Calculated properties

[ωB97X-D3(BJ)] the gas-phase ligand exchange BBr3 + GeH4 → BHBr2 + GeH3Br: B-H distance (new bond, first product) = 1.19 Å, Mayer bond order (MBO) of the newly formed B–H bond in the first product = 0.99, partial atomic charge (Hirshfeld) on B in product 1 = 0.12 e, Ge-Br distance (new bond, second product) = 2.30 Å, MBO of the newly formed Ge–Br bond in product 2 = 1.01, net charge on Ge in the second product from Hirshfeld population analysis = 0.30 e
[ωB97X-D3(BJ)] intermediate of the gas-phase addition Mo((CH3)3CN)2(N(CH3)2)2 + BH3 → MoH(BH2NC(CH3)3)((CH3)3CN)(N(CH3)2)2, singlet, with both the old and the new bonds: B-H internuclear distance for the bond broken in going from reactants to products = 1.25 Å, Mayer bond order (MBO) of the B–H bond cleaved during the reaction = 0.72, Mo–H distance (bond formed in the reaction) = 2.13 Å, Mo-H MBO (bond formed on reaction) = 0.25, B–N distance (bond formed in the reaction) = 1.56 Å, B-N MBO (bond formed on reaction) = 0.70